[DFT-PBEsol] zinc-blende boron arsenide, chromium substitutional on boron, charge state +1, 2 unpaired electrons (remark: from a small supercell, whose images affect the defect strongly): distance from Cr to As (the 4 nearest As) = 2.28 Å, stretching force constant between Cr and As (the 4 nearest As) = 12.6 eV/Å²
[hybrid DFT (HSE06)] ordered Hf0.5Zr0.5O2 (#7), interstitial sulfur, ordered alloy, lowest-energy configuration along the migration path (remark: a rival form or path lies close; not checked against measurements): relaxation volume (charge +2, Fermi level at the valence band top) = 14.6 Å³, relaxation volume (charge +2, Fermi level at the conduction band bottom) = 18.1 Å³
[scalar-relativistic r2SCAN] isolated He⁰–Tl⁰ atom pair, lowest state found, E(AB) − E(A) − E(B) (remark: not checked against measurements; lacks spin-orbit coupling, which matters here): interaction energy (2 Å apart) = 0.686 eV, interaction energy (2.2 Å apart) = 0.334 eV, interaction energy (2.4 Å apart) = 0.158 eV, interaction energy (2.6 Å apart) = 0.072 eV, interaction energy (2.8 Å apart) = 0.031 eV
[transition-state theory on ωB97M-V//PBE0-D3(BJ)] the gas-phase reaction La(NEtMe)3 + NH3 → La(NH2)(NEtMe)2 + HNEtMe (remark: not checked against measurements; the saddle lies below the separated products; the reactants first form a complex; the barrier from the reactants' complex may be much higher): log10 of the rate per molecule in s⁻¹ under 100 Pa of the co-reactant (200 °C) = 6.4, log10 of the rate per molecule in s⁻¹ under 100 Pa of the co-reactant (300 °C) = 5.7, log10 of the rate per molecule in s⁻¹ under 100 Pa of the co-reactant (400 °C) = 5.2
[r2SCAN+rVV10] polar orthorhombic (Pca21) HfO2 with Ca on 3.12% of the cation sites and compensating vacancies on 1.56% of the O sites, (111) layer biaxially strained by +3%, one Hf31CaO63 quasirandom cell, no configurational averaging: effective coordination number of Ca = 5.9, mean bond length of Ca = 2.321 Å, effective coordination number of Hf = 6.5, mean bond length of Hf = 2.137 Å, effective coordination number of O = 3.3, mean bond length of O = 2.141 Å
[harmonic transition-state theory on r2SCAN+rVV10//rev-vdW-DF2] reaction Ni(CH2CHCH2)(Cp)* → Ni(CH2CHCH2)* + (Cp)* on Al/Ni-terminated NiAl(110) precovered with 2.1 CH2CHCH2 per nm², 0.94 nm² surface supercell (remark: the same calculation in rev-vdW-DF2 missed its lab check on clean surfaces' barriers; a lower path may have been missed; DFT didn't follow the whole path; may be too fast, as any rise to the separated fragments isn't counted): log10 of the forward rate constant in s⁻¹ (200 °C) = 0.6, log10 of the forward rate constant in s⁻¹ (300 °C) = 2.9, log10 of the forward rate constant in s⁻¹ (400 °C) = 4.5, log10 of the reaction probability per collision from the gas (300 °C, if the layer doesn't block it) = -8.0
[rev-vdW-DF2] 4-layer stack of H-MoTe2 in AbA BcB CaC BcB stacking, site order: bottom to top, uppercase = anion (remark: not checked against measurements): lattice constant (fixed at the lone layer's) = 3.523 Å, interlayer binding energy (per interface) = 22.79 meV/Å², electrostatic potential step (vacuum above minus below) = -58.6 mV, out-of-plane 2D polarization (positive upward) = -0.519 pC/m
[PBE0-D3(BJ)] the gas-phase reaction MoO2Cl2 + H2 → MoO2HCl + HCl: magnitude of the transition state's imaginary frequency = 275 cm-1, H-H distance in the transition state (breaking bond) = 1.220 Å, Mo-Cl distance in the transition state (breaking bond) = 2.722 Å, Cl-H distance in the transition state (forming bond) = 1.396 Å, Mo-H distance in the transition state (forming bond) = 1.787 Å